DFT results

Task: estimate the r²SCAN+rVV10 result for C₁₃H₁₂F₃NO₂ (space group No. 4).
Answer: ⟨q_Bader⟩(C) 0.36 e, ⟨q_Bader⟩(H) 0.07 e, ⟨q_Bader⟩(O) -1.19 e, ⟨q_Bader⟩(N) -1.19 e and ⟨q_Bader⟩(F) -0.68 e